First-principles data

LAK on r²SCAN geometries run on InGaZnO4 in the amorphous phase, O atom (bonded to 1 In and 3 Zn; 3.20 Å from the defect) at an O vacancy (charge 0; the missing O was bonded to 2 Ga and 1 Zn; nearest metals Ga at 1.1 Å, Zn at 2.1 Å, Ga at 2.8 Å, Ga at 3.0 Å and Ga at 3.2 Å) (remark: such values missed their lab check; a learned potential made the glass) finished: NQCC C_Q for ¹⁷O = -1.70 MHz